First-principles data

According to TASK, C8H10Sb2 in P21/c (remark: doubtful: the gap is so narrow that the bands may be inverted) has an orientationally averaged effective hole mass (harmonic average) of 0.776 mₑ.
At the HSE level, trigonal Hg₃Cd₅S₇Se in P3m1 shows a cell volume per atom of 26.2 A^3/atom.
According to r²SCAN, rhombohedral Mg₃CuO₄ in R3̄m has a formation energy from the elements of -2.39 eV atom⁻¹.
According to GGA-PBEsol, rhombohedral Na₂LiCu₃C₆ in R32 (cell parameters taken from Na₂LiAu₃C₆) has a median optical transition energy of 4.551 eV.